Calculated properties

Q: What does r²SCAN give for an In atom (bonded to 5 O; to 6 O without the defect; 2.58 Å from the defect) at an O vacancy holding one H (charge -1; as H on metal; the missing O was bonded to 2 In and 1 Zn; nearest metals In at 1.9 Å, In at 2.0 Å, In at 2.6 Å, Ga at 3.2 Å and Ga at 3.3 Å) in non-crystalline InGaZnO4 formed by cooling at 270 kelvin per picosecond (remark: not checked against measurements; a learned potential made the glass; metals trap two of the electrons, and in HSE06 such forms are almost never as stable as charge +1; includes a lasting rearrangement of the glass; without the cell's charged background, about 0.2 eV higher per unit of positive charge; with the core hole its sign may differ)?
A: The initial-state In 1s binding-energy shift (relative to its element's mean in the defect-free film) is 0.01 eV and the initial-state In 1s binding-energy shift (relative to the same atom without the defect) is 0.68 eV.